one-shot HSE06 on r2SCAN+rVV10 orbitals and geometries gives an unsupported (111) nanosheet comprising 5 cationic layers of orthorhombic Pca21-HfO₂ (P along [001], double-sided H₂O adsorption (4 per face) with 1 H⁺ removed at P+ and re-adsorbed at P−, all per 45 Å² cell) (remark: this method missed its lab check; some molecules are loosely bound and turn easily; sensitive to the arrangement of H; the k-mesh can miss a band edge) an IP (bulk VBM, P⁺ surface) of 6.98 eV and an ionization energy from the bulk VBM at the negative polar surface of 5.98 eV.